Calculated properties

formula & space group & case & theory & remark & result \\
\hline
SiF3I adsorbed on Si-terminated tetragonal WSi2(112) & - & - & detailed balance with unit sticking on optB88-vdW//rev-vdW-DF2 & the same calculation in rev-vdW-DF2 missed its lab check on binding energies & log10 of the desorption rate constant in s⁻¹ (200 °C) 11.9; log10 of the desorption rate constant in s⁻¹ (300 °C) 12.5; log10 of the desorption rate constant in s⁻¹ (400 °C) 12.9 \\
VRh3 & Pm-3m & r2SCAN structure & PBEsol + Boltzmann transport with a constant relaxation time & the same calculation in r2SCAN missed its lab check on Hall coefficients for a constant mean free path & ordinary weak-field Hall coefficient at 295 K (negative if electron-like) 2.98 ×10⁻¹⁰ m³/C \\
neutral B atom interacting with a neutral Ge atom in vacuum & - & lowest-energy state found, μ > 0 for Ge(δ+) polarity & scalar-relativistic r2SCAN & - & dipole moment (0.1 Å apart) 2.68 D; dipole moment (0.125 Å apart) 0.43 D; dipole moment (0.15 Å apart) 0.07 D; dipole moment (0.2 Å apart) 0.94 D; dipole moment (0.25 Å apart) 2.02 D; dipole moment (0.3 Å apart) 2.94 D \\
CdTe & F$\bar{4}$3m, no. 216 & interstitial Cl at the Cd core of the 30° Shockley partial, Burgers vector 1/6⟨112⟩, line along ⟨110⟩, glide plane (111), core structure: glide set, unreconstructed, one defect per 18.5 Å of line & dielectric-dependent r2SCAN hybrid on r2SCAN geometries & the same calculation in r2SCAN missed its lab check in Si; includes the potential of a charged line, which depends on the cell & binding energy to the dislocation (positive if they attract, charge -1) 1.47 eV \\
bare α-Al2O3(0001) & - & surface O atom (bonded to 2 Al, and to Si of the adsorbate; 0.2 Å above the adsorbate-free surface's top heavy atom) beside intact adsorbed SiH2(NEt2)2, coverage 0.73 per nm² & HSE06 ΔSCF on r2SCAN+rVV10 geometries & its lab check passed, but had no case like this; partly dissociated, with a bond stretched by over 18% & core-level O 1s binding energy (from the vacuum level of the adsorbate-free surface, calibrated to one measured line) 536.66 eV; core-level O 1s binding-energy shift (relative to the substrate's own line) 1.42 eV \\
dried amorphous SiO2, with strained, exposed Si and 1.4 free OH per nm² & - & reaction O-H* + SiMe3(NMe2) → O-SiMe3* + HNMe2 (first ligand exchange), surface cell area 1.45 nm² & r2SCAN+rVV10 & one patch of a glass that a learned potential made & zero-point correction to the transition-state energy (relative to the separated reactants) 0.04 eV; zero-point correction to the reaction energy (from the separated reactants to the separated products) 0.05 eV \\
amorphous InGaZnO$_{4}$ & - & Zn atom (neighbours O at 1.93, 1.93, 1.96 and 2.12 Å; nearest metal Zn at 2.94 Å; 3.39 Å from the defect) at an O vacancy (charge +2; the missing O was bonded to 2 In and 1 Zn; nearest metals Zn at 2.0 Å, In at 2.1 Å, In at 2.3 Å, Zn at 2.7 Å and Zn at 3.1 Å) & LAK ΔSCF on r2SCAN geometries & not checked against measurements; a learned potential made the glass; without the cell's charged background, about 0.2 eV higher per unit of positive charge & core-level Zn 2p binding-energy shift (relative to its element's mean in the defect-free film) -0.08 eV \\
gas-phase reaction TiF3(OH) → TiF2(OH) + F & - & - & PBE0-D3(BJ) & - & Ti-F distance to the leaving ligand in the reactant 1.751 Å; total Wiberg-Mayer bond order to the leaving ligand 0.87; relaxed force constant of the bond that breaks 442 N/m; Bader charge on the leaving ligand in the reactant -0.64 e; electronic dissociation energy to unrelaxed fragments 591 kJ/mol \\
Br atom loss from gas-phase BBr$_{3}$(CO)⁻ to give BBr$_{2}$(CO)⁻ & - & - & ωB97M-V//ωB97X-D3(BJ) & not checked against measurements & dissociation energy at 0 K 2.75 eV \\
amorphous Ga-Zn-O with Ga:Zn = 5:1 & - & Ga atom (with a share of the trapped electrons; neighbours O at 1.89, 1.98 and 2.05 Å; nearest metal Ga at 2.48 Å; 1.66 Å from the defect) at an O vacancy holding one H (charge -1; as H on metal; the missing O was bonded to 3 Ga; nearest metals Ga at 1.5 Å, Ga at 1.7 Å, Ga at 2.1 Å, Ga at 3.2 Å and Ga at 3.4 Å) & LAK ΔSCF on r2SCAN geometries & not checked against measurements; a learned potential made the glass; metals trap two of the electrons, and in HSE06 such forms are almost never as stable as charge +1; without the cell's charged background, about 0.2 eV higher per unit of positive charge & core-level Ga 2p binding-energy shift (relative to its element's mean in the defect-free film) -0.69 eV \\
Si(001) surface with a 2×1 surface unit cell and Cl termination & - & reaction GeCl2(g) + Cl* → GeCl3* (insertion in a surface bond) at a surface Ge atom next to Ge, surface cell area 2.36 nm² & r2SCAN+rVV10 & - & zero-point correction to the activation barrier (from the adsorbed state) 0.00 eV; zero-point correction to the transition-state energy (relative to the separated reactants) 0.02 eV; zero-point correction to the adsorption energy before reaction 0.01 eV; zero-point correction to the reaction energy (from the separated reactants to the product) 0.05 eV \\
amorphous phase of In-Ga-Zn-O with 5:1:3 cation stoichiometry & - & In atom (bonded to 6 O at 2.09 to 2.30 Å), undefected host, quenched structure no. 3 & LAK on r2SCAN geometries & such values missed their lab check, which had only other elements; a learned potential made the glass & quadrupole coupling C_Q of ¹¹⁵In -193 MHz \\
bare Mo(110) & - & ordered monolayer of the amine C4H11N (R-NH2 → RNH2*, R = butyl), 4.09 molecules per nm², 2 per cell & BEEF-vdW on rev-vdW-DF2 geometries & not checked against measurements & reaction energy per molecule (from the uncoated surface and the gas, negative if favourable) -0.91 eV; work function of the uncoated surface 4.79 eV \\
F⁺ fragment ion production via e⁻ + IrF(NH$_{2}$) → Ir(NH$_{2}$) + F⁺ + 2e⁻ in the gas phase & - & - & PBE0-D3(BJ)//ωB97X-D3(BJ) & not checked against measurements; a ground state's spin is unsure & thermochemical threshold energy at 0 K 22.07 eV \\
amorphous In-Ga-O with In:Ga = 1:1 & - & O atom (bonded to 3 In and 1 Ga at 1.84 to 2.23 Å), undefected host, quenched structure no. 3 & HSE06 on r2SCAN geometries & such values missed their lab check; a learned potential made the glass & quadrupole coupling C_Q of ¹⁷O -2.62 MHz \\
surface reaction SiCl$_{4}$_ads → SiCl$_{3}$_ads + Cl_ads on single-crystal Co(0001) & - & - & r2SCAN+rVV10//rev-vdW-DF2 & not checked against measurements & reaction energy (each species adsorbed separately) -1.92 eV \\